r2SCAN run on MgTi4Ni5Pd10 [P4/m], neutral Ti vacancy, Ti-rich finished: formation energy = 3.70 eV
r2SCAN+rVV10 run on Li1 Sc2 Te4 [C2/m, No. 12] finished: density = 5.14 g/cm³, energy above competing phases = 56 meV/atom, cohesive energy = 4.10 eV/atom, states at Fermi level = 0.32 per eV per atom
r2SCAN run on monocalcium aluminate [P2₁/c, No. 14], spin-restricted finished: calculated band gap = 5.25 eV
the study of a defect (r2SCAN, against HSE06's band edges) run on Cd1 Ga4 S7 [C2, No. 5], P substituting for S (PS) finished: defect's formation energy in mid-gap, under the growth that favours it = 1.03 eV
r2SCAN run on ScWN3 [I4/m], interstitial He (remark: in a cell of 40 atoms) finished: binding energy of one added He atom = -0.13 eV, volume that one added He atom takes up = 0.8 Å³
HSE06 run on Cl1 Ga1 S4 Zn3 [P4̄, No. 81] finished: calculated band gap = 3.15 eV
r2SCAN run on Cs1 K7 Si8 [Pa3̄, No. 205] finished: net magnetic moment = 0.00 μB/atom
r2SCAN run on Ba1 Nb3 O6 [P6₃22, No. 182] (remark: with most of the surface rearranged) finished: mean surface energy of the equilibrium shape = 1.15 J/m², flatness of the equilibrium shape = 1.27, elongation of the equilibrium shape = 1, sphericity of the equilibrium shape = 0.92, formation energy of a 5 nm particle = -2.720 eV per atom
r2SCAN run on Cr5 S9 [R3̄m, No. 166] (remark: the magnetic order is undecided) finished: net magnetic moment = 0.66 μB/atom
the study of doping limits (r2SCAN+rVV10, against HSE06's band edges) run on gamma-indium monoselenide finished: p-type doping limit above the valence-band top = -0.37 eV
r2SCANh run on Ag24 Br8 Po1 S7 [P1̄, No. 2] finished: net magnetic moment = 0.00 μB/atom
HSE06 with spin-orbit coupling run on Cu1 Lu1 S2 [P3m1, No. 156] finished: calculated band gap = 2.40 eV